{"formula": "PbZnSnTe3", "sg": "Imm2, no. 44", "case": "in the PbCdSnTe3 lattice", "xc": "HSEsol", "computed E_gap [eV]": 0.00}
{"formula": "NiCuSb2", "sg": "P-3m1, no. 164", "case": "+1% (11-20) biaxial strain", "xc": "HSE06", "computed E_gap [eV]": 0.00}
{"formula": "B19 TiAu", "case": "-2% (100) biaxial strain", "xc": "HSE06", "computed E_gap [eV]": 0.00}
{"formula": "bromine", "sg": "P21/c, no. 14", "xc": "HSE06+D3(BJ)", "computed E_gap [eV]": 2.81}
{"formula": "Cu2Au2Ag", "sg": "C2/c", "case": "+1.5% biaxial strain in the (001) plane", "xc": "LDA (VWN)", "computed E_gap [eV]": 0.00}
{"formula": "FrRb2TaO4", "sg": "I-42m, no. 121", "case": "in the FrK2TaO4 lattice", "xc": "HSE06", "computed E_gap [eV]": 5.02}
{"formula": "Al2B5N6P", "sg": "R3m, no. 160", "xc": "optB88-vdW", "computed E_gap [eV]": 0.00}
{"formula": "RbMgBi", "sg": "P4/nmm, no. 129", "case": "-0.75% (110) biaxial strain", "xc": "HSE06", "computed E_gap [eV]": 0.91}